We ran PET-OMAD-S (machine-learned potential) on tetragonal Sc4AsS3 (space group I4/mmm, #139) and found that its volume per atom is 17.8 A^3/atom.